Relaxed structures from a DFT study of a free-standing 0.57 nm thick (001) film of TaP (I41md); 4 atomic layers, unlike faces with the top one Ta-terminated, with 9 F atoms/nm² adsorbed in an ordered layer on the top face

They can include metastable forms, forms that only their symmetry keeps from distorting, and reference structures, such as a clean host or a free molecule. Many lattices were held, and may come from another functional.

A film (1 F, 2 P and 2 Ta atoms), relaxed in PBEsol:
5
Lattice="3.3248 0 0 0 3.3248 0 0 0 18.8" pbc="T T F"
P 0.016 1.672 7.374
Ta 1.679 0.008 8.328
P 1.68 1.668 10.206
Ta 0.018 0.005 11.187
F 1.68 0 12.591

A film (1 F, 2 P and 2 Ta atoms), relaxed in PBEsol:
5
Lattice="3.3248 0 0 0 3.3248 0 0 0 18.8" pbc="T T F"
P 0.07 1.612 7.441
Ta 1.732 3.274 8.397
P 1.732 1.612 10.266
Ta 0.07 3.274 11.24
F 0.07 1.612 12.659

A film (1 F, 2 P and 2 Ta atoms), relaxed in r2SCAN:
5
Lattice="3.3248 0 0 0 3.3248 0 0 0 18.8" pbc="T T F"
P 0.07 1.612 7.4
Ta 1.732 3.274 8.383
P 1.732 1.612 10.271
Ta 0.07 3.274 11.26
F 0.07 1.612 12.687

A film (1 F, 2 P and 2 Ta atoms), relaxed in PBEsol:
5
Lattice="3.3248 0 0 0 3.3248 0 0 0 18.8" pbc="T T F"
P 0.018 1.835 7.472
Ta 1.681 0.172 8.39
P 1.681 1.835 10.292
Ta 0.018 0.172 11.195
F 0.018 0.172 13.066

A film (1 F, 2 P and 2 Ta atoms), relaxed in r2SCAN:
5
Lattice="3.3248 0 0 0 3.3248 0 0 0 18.8" pbc="T T F"
P 0.018 1.835 7.434
Ta 1.681 0.172 8.379
P 1.681 1.835 10.305
Ta 0.018 0.172 11.212
F 0.018 0.172 13.086
